DFT results

KScSn2O6 in P4/mmm, tetragonal was studied in PBEsol, where its directionally averaged hole effective mass (harmonic mean) equals 1.488 m_e. Within PET-MAD-S 1.6 (machine-learned potential), Th3Al2 in P4/mbm (+3% biaxial strain in the (001) plane, other dimensions held) is found to have a min. optical phonon freq. at Γ (imag. as negative) of 45.79 cm-1. Within PBE, ordered Ba0.5Sr0.5ZrO3 in Cmmm, orthorhombic is found to have a relative total energy (Pmm2 phase taken as zero) of -3.67 meV/atom. Ba2ZrSnO6 in P4/mmm, tetragonal (-1% strain applied along the [110] axis) was studied in PBEsol, where its average transverse strain equals 0.234 %. SrZrGe2Si2 in Imm2, orthorhombic was studied in PBEsol, where its D(E) averaged from about 0.2 eV below to about 0.2 eV above EF equals 0.371 states/eV per atom. Within EAM (force field), AgCuAl3 in Cm, monoclinic (+0.8% strain applied along the [100] axis) (remark: doubtful: it relaxed to a cell whose proportions differ from the given one's by over 8%) is found to have an E_strain of 0.375 meV/atom and a σ (uniaxial, tension positive) of 0.925 GPa. Within PBE, Mg2TiO4 in P4122 (-3% biaxial strain in the (001) plane) is found to have an electron band mass of 3.11 m_e. Ta6PtPd in P4/mmm, tetragonal was studied in PBE, where its D(E) averaged from about 0.2 eV below to about 0.2 eV above EF equals 0.950 states/eV per atom. rocksalt CdTe (-0.75% strain applied along the [110] axis) was studied in LDA, where its D(E) averaged from about 0.2 eV below to about 0.2 eV above EF equals 0.473 states/eV per atom and its Fermi velocity averaged over the Fermi surface equals 5.705 10⁵ m/s. Ti2NbMoS8 in C2/m (+1% biaxial strain in the (100) plane) was studied in PBEsol, where its a-axis length equals 11.40 Å, its unit-cell edge length b equals 6.942 Å, its c equals 6.694 Å, its theoretical density equals 4.102 g/cm^3, its mean NN distance equals 2.411 Å and its smallest first-neighbour distance of niobium equals 2.441 Å. ordered Sn0.0625Ge0.0625Si0.875 in P-42m, tetragonal was studied in SCAN, where its computed electronic band gap equals 0.52 eV. Within r2SCAN, KYTi2O6 in Amm2, orthorhombic is found to have a volume of 11.8 Å³ per atom.